Computed values

Task: estimate the DFT-PBEsol result for Pd8SeS in P-4.
Answer: V/N 15 Å3/atom

Q: What does DFT-r2SCAN give for the (11-20) surface of SrMgAuAg in R3m (9.4 Å film)?
A: The near-Fermi-level density of states (DOS, window half-width ≈ 0.2 eV) is 0.440 states/eV per atom.

Task: estimate the r2SCAN+rVV10 result for a sheet of ZrReS4 in C2/m (1 layer).
Answer: cleavage energy Ecl 0.4 J/m^2

Task: estimate the DFT-PBEsol result for Ca3IrO6 in No. 148.
Answer: enthalpy of formation -2.2 eV/atom

Task: estimate the DFT-HSE06 result for the Au5Zn2Ga2 (001) surface in No. 12 (10.5 Å film) (remark: doubtful).
Answer: near-Fermi-level density of states (DOS, window half-width ≈ 0.2 eV) 0.206 states/eV per atom

Q: What does MS0 give for a neutral vacant As site (site 3 of 3) in InGa5As3Sb3 in No. 25 (24-atom cell, from the pure elements) (remark: doubtful: it includes the strain energy of another functional's geometry)?
A: The energy of formation is 3.2 eV.

Task: estimate the rev-vdW-DF2 result for a substitutional Ta impurity at the Hf site (4-fold site) in Hf6PdAs2 in No. 157 (1 in 18) (remark: doubtful: it includes the strain energy of another functional's geometry).
Answer: substitutional energy 0.6 eV

Task: estimate the HSE06+D3(BJ) result for a sheet of MoReS3Te in Pmn21 (4 layers) (remark: doubtful).
Answer: workfunction 4.4 eV

Q: What does DFT-r2SCAN give for a substitutional Cr impurity at the Cu site in Zn-kapellasite (H6Cu3ZnO6Cl2) (1 in 6)?
A: The lattice parameter a is 6.331 Å, the lattice parameter c is 5.737 Å, the mean dopant–neighbour distance over the 4 closest atoms is 1.979 Å and the ΔV/V (per-atom volumes) is 1.606 %.

Task: estimate the DFT-HSE06 result for the Zr2Ta2Rh (110) surface in No. 139 (9.4 Å film) (remark: doubtful: it includes the strain energy of another functional's geometry).
Answer: surface energy σ 2.1 J/m^2

Task: estimate the DFT-HSE06 result for a neutral vacant In site (site 2 of 2) in In3AlP4 in No. 121 (32-atom cell) (remark: doubtful).
Answer: total spin moment per cell 0.500 μ_B and highest spin moment of any atom 0.061 μ_B

Task: estimate the DFT-HSE06 result for Si substituting for Al in Ag7Al in Fm-3m (1 in 4) (remark: doubtful).
Answer: substitutional energy 1.1 eV

Task: estimate the OFR2 result for a substitutional In impurity at the Al site (site 1 of 6) in RhCu3Al6 in No. 156 (1 in 18) (remark: doubtful: it includes the strain energy of another functional's geometry).
Answer: substitutional energy 0.6 eV

Q: What does DFT-PBEsol give for Gd2Au2Sn in No. 127?
A: The near-Fermi-level density of states (DOS, window half-width ≈ 0.4 eV) is 0.959 states/eV per atom, the degree of spin polarisation around EF is -49.05 % and the highest spin moment of any atom is 6.964 μ_B.

Task: estimate the DFT-r2SCAN result for TiVFeCo in No. 216.
Answer: V/N 13 Å3/atom

Task: estimate the DFT (LDA) result for the Ti2NiAl3 (10-10) surface in No. 194 (8.8 Å film) (remark: doubtful).
Answer: workfunction 4.1 eV